Computed values

a-InGaZnO4, Zn atom (bonded to 5 O; 2.70 Å from the defect) at interstitial H (charge +1; as a hydroxyl; nearest metals Ga at 2.4 Å, Zn at 2.5 Å, Zn at 2.7 Å, Zn at 2.8 Å and Ga at 2.9 Å); LAK on r²SCAN geometries (remark: such values missed their lab check; a learned potential made the glass; includes a lasting rearrangement of the glass); C_Q(⁶⁷Zn): -18.1 MHz
isolated neutral He–Cd atom pair, lowest electronic state obtained, classical binary collision, repulsive part of the potential only, energy in the centre-of-mass frame; scalar-relativistic r²SCAN (remark: not checked against measurements); momentum-transfer cross section at 100 eV: 1.68 Å²; momentum-transfer cross section at 300 eV: 0.831 Å²; momentum-transfer cross section at 1000 eV: 0.347 Å²; momentum-transfer cross section at 3000 eV: 0.127 Å²
SiON wet-etch step in which F⁻ cleaves the Si-O bond of the model cluster Si(NH2)3-OSiH3 in water, 3 extra explicit H2O, [etchant] = 1 M, associative pathway; ωB97M-V/C-PCM//B3LYP-D4 (remark: this method missed its lab check; the change with temperature is unreliable); log10 of the Eyring rate constant per bond (s⁻¹) at 80 °C and 1 M etchant: 0.7
unimolecular gas-phase decomposition of Zr(SiCl3)Cl3 to ZrCl3 + SiCl3; B2GP-PLYP-D3(BJ)//ωB97X-D3(BJ) (remark: not checked against measurements); bond strength (BDE, 0 K): 2.58 eV